| Formula | Symmetry | Case | Theory | Remark | Result |
|---|---|---|---|---|---|
| O2 Sb1 Tl1 | P4mm, no. 99 | under biaxial strain of -1.5% in the (001) plane | PBEsol+D3(BJ) | - | energy relative to the unstrained structure 4.597 meV/atom; mean biaxial stress (tension positive) -2.889 GPa |
| Nb1 S6 Sn2 | P-3m1, no. 164 | under 3 GPa | LAK | - | calculated band gap 0.00 eV |
| Ge1 Sc2 Se1 Te3 | Imm2, no. 44 | - | GGA-PBE | - | ρ 5.283 g/cm^3; mean NN distance 2.786 angstrom; lattice parameter along the a axis 5.804 angstrom; cell length b 5.884 angstrom; lattice parameter c 11.49 angstrom; first-shell ⟨d⟩ at the Sc site 2.895 angstrom |
| SnSi3C4 | P-43m | - | GGA-PBEsol | - | hole effective mass (harmonic mean over directions) 0.608 mₑ; VRH shear modulus G 147.9 GPa; Young's modulus E in the Hill approximation 351.4 GPa; elastic tensor component C11 323.7 GPa; elastic tensor component C12 119.7 GPa |
| Co1 Ge1 Pt1 Si1 | Pmn21, no. 31 | - | r²SCAN | - | cell volume per atom 14.0 Å3/atom |
| O4 Ti1 W1 | Cmmm, no. 65 | - | GGA-PBE | - | electronic DOS in a window of about ±0.2 eV centered on the Fermi energy 0.624 states/eV per atom; VRH shear modulus G 110.0 GPa; Young's modulus E in the Hill approximation 285.4 GPa |
| Hf3 O8 Zr1 | P-4m2, no. 115 | under biaxial strain of -1.2% in the (001) plane | MS2 | - | electron effective mass m* 1.03 mₑ |
| CoNi3Si8 | Pmmm | +2% biaxial strain in the (001) plane | PET-MAD-S 1.6 (machine-learned potential) | - | energy relative to the unstrained structure 9.034 meV/atom; mean biaxial stress (tension positive) 5.222 GPa |
| Mo1 O12 W3 | I4mm, no. 107 | under uniaxial strain of -0.8% in the [001] direction | GGA-PBEsol | doubtful | electron effective mass m* 0.23 mₑ |
| Ag1 S1 Sc1 Se1 | Cc, no. 9 | - | GGA-PBEsol | - | ρ 4.410 g/cm^3; mean NN distance 2.479 angstrom; lattice parameter along the a axis 8.170 angstrom; cell length b 8.180 angstrom; lattice parameter c 7.202 angstrom; β angle of the conventional unit cell 124.3 deg |
| Cd2HgS3 | P3m1 | +1% biaxial strain in the (0001) plane | GGA-PBEsol | - | electron effective mass m* 0.05 mₑ |
| SnSi2CGe2 | Imm2 | +4.5% shear strain between [001] and [100] | rSCAN | - | electronic DOS in a window of about ±0.2 eV centered on the Fermi energy 0.206 states/eV per atom |
| Cd1 F4 Zn1 | - | two-dimensional structure | PBE+SOC | - | electron affinity 4.69 eV |
| Ba1 Bi4 Pd4 Sr1 | C2/m, no. 12 | - | r²SCAN | - | electronic DOS in a window of about ±0.2 eV centered on the Fermi energy 0.498 states/eV per atom |
| CsCl-type RuSi | Pm-3m | - | DFT-LDA | - | VRH shear modulus G 120.5 GPa; Young's modulus E in the Hill approximation 317.2 GPa; elastic tensor component C11 555.8 GPa; elastic tensor component C12 154.5 GPa; elastic tensor component C44 84.51 GPa; ν_H 0.317 |
| Bi1 Sb3 Se1 Te5 | Cm, no. 8 | under biaxial strain of -1.5% in the (100) plane | HSE | doubtful: the step to a band edge, which was taken from another method's bands, may not hold here | calculated band gap 0.00 eV |
| Ag4 Li1 Sb2 | R-3m, no. 166 | - | PET-MAD-S 1.6 (machine-learned potential) | - | VRH shear modulus G 8.30 GPa; Young's modulus E in the Hill approximation 23.46 GPa; elastic tensor component C11 92.24 GPa; elastic tensor component C12 55.74 GPa; elastic tensor component C13 23.41 GPa; elastic tensor component C33 51.72 GPa |
| Cd1 Mg1 Ni1 O3 | Cmc21, no. 36 | keeping the MgCdZnO3 lattice | GGA-PBEsol | - | mean NN distance 1.998 angstrom; mean distance d_avg of the 4 nearest atoms from the Ni site 1.949 angstrom |
| Ca1 F4 Pb1 | R-3m, no. 166 | - | GGA-PBEsol | - | lowest zone-center optical phonon frequency (negative if imaginary) 87.19 cm⁻¹; ⟨ε_∞⟩ 2.895; n_avg (long-wavelength limit, mean over directions) 1.701; birefringence (n_e − n_o) -0.006 |
| Re1 S8 Ti2 W1 | P-6m2, no. 187 | - | PBE+D3(BJ) | - | maximum site-projected spin moment 0.369 Bohr magnetons |
| AlIn2GaAs4 | P-42m | +1.6% uniaxial strain along [001] | SevenNet-l3i5 (machine-learned potential) | - | lowest zone-center optical phonon frequency (negative if imaginary) 54.63 cm⁻¹ |
| Cu1 La2 Pd1 Sb4 | P-4m2, no. 115 | under biaxial strain of +1.5% in the (001) plane | GGA-PBEsol | - | out-of-plane strain normal to (001) -1.714 % |
| CrH2 | Fm-3m | - | GGA-PBE | not the ground state | enthalpy of formation 0.07 eV/atom |
| Sc3AlN4 | C2/m | +4.5% shear strain between [100] and [010] | MACE-MPA-0 (machine-learned potential) | - | lowest zone-center optical phonon frequency (negative if imaginary) 166.5 cm⁻¹ |